First-principles data

| compound | symmetry | system | theory | result |
|---|---|---|---|---|
| CdIn5O8 | F-43m, No. 216 | - | r2SCAN | volume 14.0 Å³ per atom |
| Pb2ZrS4 | Pbam, No. 55 | - | r2SCAN | electronic permittivity by r2SCAN 9.00 |
| Mn4RuAl5 | P4/m, No. 83 | - | r2SCAN | bulk modulus 112 GPa |
| ilmenite CdTiO3 | - | (0001)-oriented surface | r²SCAN+rVV10 | ionization potential 5.87 eV |